First-principles data

Crystal	Space group	System	Theory	Remark	Result
H-terminated GaN(0001) apart from the reaction site	-	reaction CH3* + H* → CH4(g) (recombinative desorption) at two neighbouring top atoms (Ga-CH3 and Ga-H), 75% H coverage of the top-layer atoms, lateral cell area 1.05 nm²	transition-state theory on rev-vdW-DF2//r²SCAN+rVV10	r2SCAN+rVV10 missed its lab check on barriers	log10 of the rate coefficient for crossing the barrier, in s⁻¹, at 700 °C 1.2; log10 of the rate coefficient for crossing the barrier, in s⁻¹, at 900 °C 3.3; log10 of the rate coefficient for crossing the barrier, in s⁻¹, at 1100 °C 4.7
H-terminated Si(111) with one H per top-layer Si atom	-	etch step (*Si)SiH2(OH) + HF(g) → *SiH + SiH2F(OH)(g) (HF breaking the last Si-Si back bond), surface area of 1.15 nm² per cell	HSE06-D3(BJ)//r²SCAN+rVV10	r2SCAN+rVV10 missed its lab check on barriers	activation barrier relative to the adsorbed state 1.65 eV; E<sub>TS</sub> − E<sub>separated</sub> reactants 1.25 eV; E<sub>a</sub>,rev (from the adsorbed products) 2.51 eV
isolated Sb atom on a suspended pristine 1H-MoSe<sub>2</sub> monolayer	-	-	RPBE on r²SCAN+rVV10 geometries	not checked against measurements; assumes that the spin changes freely	energy barrier for passing through the monolayer from the landing site 4.86 eV
unpassivated Ir(111) surface	-	reaction Me* → CH2* + H* (ligand's decomposition on a metal; following CH4 → Me* + H), A = 1.02 nm² per surface cell	transition-state theory on r²SCAN+rVV10	-	log10 of the rate coefficient for crossing the barrier, in s⁻¹, at 100 °C 9.4; log10 of the rate coefficient for crossing the barrier, in s⁻¹, at 200 °C 9.9; log10 of the rate coefficient for crossing the barrier, in s⁻¹, at 300 °C 10.3; log10 of the rate coefficient for crossing the barrier, in s⁻¹, at 400 °C 10.5
β-trisilicon tetranitride	P6<sub>3</sub>/m, no. 176	defect pair of O at the N position and interstitial O (O<sub>N</sub>–O<sub>i</sub>), charge state -1, at the N site with 3 Si neighbors at 1.73 Å	DFT-r2SCAN	such values missed their lab check; the frozen core may make Si's shifts 10 to 20% too large	initial-state chemical shift of the silicon 2p binding energy for one atom 0.7 Å from the centre of the defect, referenced to the perfect lattice -0.92 eV; initial-state chemical shift of the silicon 2p binding energy for one atom 2.9 Å from the centre of the defect, referenced to the perfect lattice -0.54 eV; initial-state Si 2p core-level binding-energy shift relative to the perfect crystal, averaged over 2 atoms 3.5 Å from the defect center -0.15 eV; initial-state chemical shift of the silicon 2p binding energy for one atom 3.8 Å from the centre of the defect, referenced to the perfect lattice -0.25 eV
dissociation of adsorbed CH<sub>2</sub>NH into adsorbed CHNH and H on the Al/Ni-terminated NiAl(110) surface	-	-	RPBE//rev-vdW-DF2	-	intrinsic activation energy of the surface step, from the adsorbed reactant 0.58 eV; transition-state energy relative to the gas-phase reactant 0.21 eV
bond scission in a free Ru(N<sub>2</sub>) molecule yielding Ru and N<sub>2</sub>	-	-	B2GP-PLYP-D3(BJ)//ωB97X-D3(BJ)	not checked against measurements; an atom's spin-orbit lowering may be too small	bond dissociation energy at 0 K 0.72 eV
conversion of Ru(CH<sub>3</sub>C(CH<sub>2</sub>)C(CH<sub>2</sub>)CH<sub>2</sub>) to Ru plus CH<sub>3</sub>C(CH<sub>2</sub>)C(CH<sub>2</sub>)CH<sub>2</sub> (all adsorbed) on a RuAl(100) slab terminated by Al atoms	-	-	RPBE//rev-vdW-DF2	this method puts whole depositions too far uphill	reaction energy with each species adsorbed separately 0.50 eV
InGaZnO4	P2/m	Sn on In's site next to Zn on Ga's site, Ga and Zn ordered in rows, charge 0, on the In site with 6 O at 2.17 to 2.23 Å	DFT-r2SCAN	-	net Bader charge of one oxygen atom located 1.0 Å from the centre of the defect -1.29 e; net Bader charge of one zinc atom located 1.8 Å from the centre of the defect 1.33 e; net Bader charge of one oxygen atom located 2.2 Å from the centre of the defect -1.29 e; average Bader charge of 2 O atoms 2.5 Å from the defect center -1.29 e; average Bader charge of 2 O atoms 3.0 Å from the defect center -1.29 e; average Bader charge of 2 O atoms 3.1 Å from the defect center -1.29 e
gas-phase reaction AsH2(OH) → AsH2 + OH	-	-	a collision-limit estimate on ωB97M(2)//PBE0-D3(BJ)	not checked against measurements	maximum possible log10 k∞ at 200 °C, k∞ in s⁻¹ -18.4; maximum possible log10 k∞ at 300 °C, k∞ in s⁻¹ -12.1; maximum possible log10 k∞ at 400 °C, k∞ in s⁻¹ -7.7
4H-SiC	P63mc	Cl on C's site next to a vacancy of C, on the hexagonal site of C and the hexagonal site of C, net spin 0 μB at charge +1 and 1 μB at charge 0	r²SCAN + one-dimensional multiphonon theory with HSE06 coupling	the carrier changes its orbital on the way; from an extrapolated curve; near or past the s-wave limit, so it only shows fast capture; such values missed their lab check badly, and real capture can be far faster	electron-capture cross section of the +1 charge state at room temperature, direct multiphonon process 1.7e-13 cm²
amorphous In-Zn oxide (In:Zn = 1:3)	-	metal with a share of the trapped electrons at an O vacancy holding one H (charge -1; with two electrons trapped on metals)	LAK ΔSCF on r²SCAN geometries	not checked against measurements; a learned potential made the glass; most sites may ionize in a larger cell; some sites include a lasting rearrangement of the glass; most sites are probably less stable than at charge +1	1-standard-deviation spread of the In 3d XPS chemical shift over the 5 sites at which that atom is indium 0.22 eV; 1-standard-deviation spread of the Zn 2p XPS chemical shift over the 10 sites at which that atom is zinc 0.32 eV
reaction ScFCl₂(g) + e⁻ → ScCl₂⁻(g) + F(g)	-	-	B2GP-PLYP-D3(BJ)//ωB97X-D3(BJ)	not checked against measurements	thermochemical threshold E<sub>th</sub>(0 K) 5.25 eV
amorphous phase of In-Ga-Zn-O with 1:1:2 cation stoichiometry	-	Zn atom (bonded to 4 O; 3.77 Å from the defect) at interstitial H (charge +1; as a hydroxyl; nearest metals Zn at 2.4 Å, Zn at 2.6 Å, Zn at 2.9 Å, In at 2.9 Å and In at 3.4 Å)	DFT-r2SCAN	such values missed their lab check; a learned potential made the glass	C_Q(⁶⁷Zn) 21.0 MHz; quadrupole asymmetry parameter η 0.31
hydroxylated HfO<sub>2</sub> (monoclinic) (-111), 2.3 terminal + 2.3 bridging OH/nm^2	-	reaction O-H* + WF6 → O-WF5* + HF (first ligand exchange), A = 1.31 nm² per surface cell	rev-vdW-DF2//r²SCAN+rVV10	not checked against measurements; includes a rearrangement after desorption; other bonds change too	energy of desorption of the gaseous product -0.07 eV
hexagonal trinickel nitride	-	cell and coordinates from the r²SCAN meta-GGA	HSE06 + Boltzmann transport with a constant mean free path	not checked against measurements	orbital MR (B ⊥ I, Bλ = 100 T nm, three-axis average) 0.77 %; orbital MR (B ⊥ I, Bλ = 1000 T nm, three-axis average) 24 %; longitudinal Lorentz-force magnetoresistance Δρ/ρ<sub>0</sub> (three-axis mean, B × mean free path = 100 T nm) 0.31 %; longitudinal Lorentz-force magnetoresistance Δρ/ρ<sub>0</sub> (three-axis mean, B × mean free path = 1000 T nm) 9.4 %